First-principles data

Compound & Space group & Case & Theory & Remark & Result \\
\hline
CaLa2Zn3 & P4/mmm & - & N12 & - & density of states within about 0.2 eV of the Fermi level 0.894 states/eV per atom \\
PbSi3CGe3 & No. 38 & biaxially strained by +1.5% in the (010) plane & v2-sregTM & - & density of states within about 0.2 eV of the Fermi level 0.261 states/eV per atom \\
PtSrAs & No. 194 & - & HSE12s & - & density of states within about 0.2 eV of the Fermi level 0.561 states/eV per atom \\
half-Heusler MgAuSn & F-43m & - & LDA+SOC & - & density of states within about 0.2 eV of the Fermi level 0.347 states/eV per atom; mean Fermi velocity 9.423 10⁵ m/s \\
IrMo3Zr2 & No. 166 & [11-20]–[1-100] shear strain: +1.5% & r2SCAN+SOC & - & density of states within about 0.2 eV of the Fermi level 0.705 states/eV per atom \\
NbO & P4/nmm & - & optPBE-vdW & - & density of states within about 0.2 eV of the Fermi level 0.759 states/eV per atom; mean Fermi velocity 3.209 10⁵ m/s \\
molybdenum mononitride & No. 194 & biaxially strained by +2.4% in the (10-10) plane & optB88-vdW & - & density of states within about 0.2 eV of the Fermi level 0.410 states/eV per atom \\
NiHg & No. 221 & - & WC & - & density of states within about 0.2 eV of the Fermi level 0.629 states/eV per atom; mean Fermi velocity 5.317 10⁵ m/s \\
rock-salt chromium monocarbide & - & biaxially strained by -0.8% in the (110) plane & HSE06 & - & density of states within about 0.2 eV of the Fermi level 0.168 states/eV per atom; spin polarisation near the Fermi level 64.62 %; largest spin moment on one atom 2.289 μB; energy relative to the unstrained cell 1.396 meV/atom; mean in-plane stress, positive in tension -3.047 GPa \\
PtMo2W & No. 131 & - & LDA & - & density of states within about 0.2 eV of the Fermi level 0.932 states/eV per atom \\
Ga4GeBi2Se & No. 121 & - & r2SCAN+rVV10+SOC & - & density of states within about 0.2 eV of the Fermi level 0.037 states/eV per atom \\
AlNiRuTa & No. 99 & - & PBEsol & - & density of states within about 0.2 eV of the Fermi level 0.816 states/eV per atom; mean Fermi velocity 3.495 10⁵ m/s; shear modulus (Hill average) 67.59 GPa; Young's modulus (Hill average) 183.2 GPa; elastic constant C11 281.4 GPa; elastic constant C12 150.8 GPa \\
WVTi2N2 & No. 99 & - & PBEsol & - & density of states within about 0.2 eV of the Fermi level 0.652 states/eV per atom; Drude plasma energy (mean over directions) 4.074 eV; Drude plasma energy (in the basal plane) 4.865 eV; Drude plasma energy (along c) 1.563 eV; resistivity times mean free path, ρλ (mean over directions) 11.37 10⁻¹⁶ Ω m²; resistivity times mean free path, ρλ (in the basal plane) 8.307 10⁻¹⁶ Ω m² \\
CuZrY4 & No. 123 & fixed Sc4ZrCu cell & r2SCAN & - & density of states within about 0.2 eV of the Fermi level 1.013 states/eV per atom; Drude plasma energy (mean over directions) 3.782 eV; Drude plasma energy (in the basal plane) 4.176 eV; Drude plasma energy (along c) 2.834 eV; resistivity times mean free path, ρλ (mean over directions) 12.66 10⁻¹⁶ Ω m²; resistivity times mean free path, ρλ (in the basal plane) 10.23 10⁻¹⁶ Ω m² \\
LaMgGe2 & No. 123 & - & PBEsol & - & density of states within about 0.2 eV of the Fermi level 0.491 states/eV per atom; mean Fermi velocity 6.744 10⁵ m/s; shear modulus (Hill average) 39.03 GPa; Young's modulus (Hill average) 97.61 GPa; elastic constant C11 104.2 GPa; elastic constant C12 34.80 GPa \\
AlCuNiTi & No. 187 & fixed ZrNiCuAl cell & LDA (VWN) & - & density of states within about 0.2 eV of the Fermi level 0.731 states/eV per atom \\
Cu2GeSiAs4 & I-42m & - & PBEsol & - & density of states within about 0.2 eV of the Fermi level 0.313 states/eV per atom; shear modulus (Hill average) 29.06 GPa; Young's modulus (Hill average) 77.80 GPa; elastic constant C11 98.90 GPa; elastic constant C12 63.28 GPa; elastic constant C13 69.50 GPa \\
GaCuPdIr & No. 216 & (001) biaxial strain, ε∥ = +2%, ε⊥ = 0 & HSE06 & - & density of states within about 0.2 eV of the Fermi level 0.257 states/eV per atom; mean Fermi velocity 7.530 10⁵ m/s; energy relative to the unstrained cell 14.07 meV/atom; mean in-plane stress, positive in tension 7.962 GPa \\
BiCuO4 & Cmmm & -0.5% biaxial strain in the (001) plane & HISS & doubtful: it relaxed to a cell whose proportions differ from the given one's by over 8% & density of states within about 0.2 eV of the Fermi level 0.144 states/eV per atom; energy relative to the unstrained cell 0.517 meV/atom; mean in-plane stress, positive in tension -1.611 GPa \\
MgScGe2 & P4/mmm & - & LDA & - & density of states within about 0.2 eV of the Fermi level 0.464 states/eV per atom \\
La2CaGeO & No. 123 & fixed CaLa2SnO cell & r2SCAN & - & density of states within about 0.2 eV of the Fermi level 0.863 states/eV per atom; Drude plasma energy (mean over directions) 3.914 eV; Drude plasma energy (in the basal plane) 3.954 eV; Drude plasma energy (along c) 3.833 eV; resistivity times mean free path, ρλ (mean over directions) 13.73 10⁻¹⁶ Ω m²; resistivity times mean free path, ρλ (in the basal plane) 13.32 10⁻¹⁶ Ω m² \\
Zn2CuTi3 & No. 99 & - & LDA & - & density of states within about 0.2 eV of the Fermi level 0.848 states/eV per atom; largest spin moment on one atom 0.000 μB \\
PtRhRuMo & No. 47 & - & LDA & - & density of states within about 0.2 eV of the Fermi level 0.966 states/eV per atom; mean Fermi velocity 3.933 10⁵ m/s \\
Cu3Nb & No. 139 & fixed NbAl3 cell & OFR2 & - & density of states within about 0.2 eV of the Fermi level 1.055 states/eV per atom; mean Fermi velocity 2.604 10⁵ m/s \\
In2AlAs3 & P-3m1 & - & PBEsol & doubtful & density of states within about 0.2 eV of the Fermi level 0.487 states/eV per atom \\
Al2Co2Ti & No. 139 & under 4 GPa pressure & PBEsol & - & density of states within about 0.2 eV of the Fermi level 0.837 states/eV per atom; spin polarisation near the Fermi level -18.77 %; largest spin moment on one atom 1.293 μB \\
LaAuSb & P3m1 & - & r2SCAN & - & density of states within about 0.2 eV of the Fermi level 0.549 states/eV per atom; mean Fermi velocity 4.229 10⁵ m/s; Drude plasma energy (mean over directions) 3.265 eV; Drude plasma energy (in the basal plane) 3.125 eV; Drude plasma energy (along c) 3.529 eV; resistivity times mean free path, ρλ (mean over directions) 21.00 10⁻¹⁶ Ω m² \\
Y2ZrIn2 & Immm & - & HSE06 & - & density of states within about 0.2 eV of the Fermi level 0.848 states/eV per atom \\
Sn2LaGe2 & No. 164 & - & BEEF-vdW & - & density of states within about 0.2 eV of the Fermi level 0.644 states/eV per atom \\
InAl3N3Sb & Pm & - & optB86b-vdW & - & density of states within about 0.2 eV of the Fermi level 0.193 states/eV per atom \\
Ag2CuCoPb4N2 & No. 139 & - & r2SCAN & - & density of states within about 0.2 eV of the Fermi level 0.431 states/eV per atom \\
Al3ZnTi3Si2 & No. 189 & fixed Sc3ZnAl3Si2 cell & r2SCAN & - & density of states within about 0.2 eV of the Fermi level 0.574 states/eV per atom; spin polarisation near the Fermi level 19.46 %; largest spin moment on one atom 0.367 μB \\